cubic MgZrPd2 (space group Fm-3m) was studied in BEEF-vdW, where its lowest optical phonon at the zone centre (negative if imaginary) equals 91.85 cm⁻¹.
tetragonal LiAgIn2S4 (space group I-4) (keeping the LiAgGa2S4 lattice) was studied in r2SCAN (remark: without LO-TO splitting), where its top optical phonon equals 488 cm⁻¹.
Within PET-OMat-S (machine-learned potential), monoclinic AlB3Sb2As2 (space group Cm) is found to have an energy of formation of 0.29 eV per atom.
hexagonal BaSi2 (space group P6/mmm) (+0.5% strain applied along the [11-20] axis) was studied in PBEsol, where its lowest optical phonon at the zone centre (negative if imaginary) equals -78.95 cm⁻¹.